First-principles data

Q: What does r2SCAN+rVV10 give for a surface Si atom (bonded to 3 O, and to O of the adsorbate; 2.1 Å below the adsorbate-free surface's top heavy atom) beside reacted acetylacetone (enol) (turned into C6H11O2 (with CH3 from the slab, on Si)) on α-cristobalite SiO2(101) with 4.9 Si-CH3 per nm² (coverage 0.61 per nm²) (remark: other products may be lower)?
A: The d_min(Si–O) is 1.61 Å, the maximum bond distance r_max(Si–O) is 1.62 Å and the Si–O(ads) bond length is 1.64 Å.